DFT results

We ran vdW-DF2 on TaCl5 on an otherwise clean Ir(111) surface (coverage 0.98 per nm², intact) and found that its shortest Ta(adsorbate)-Ir(surface) bond length is 2.56 Å.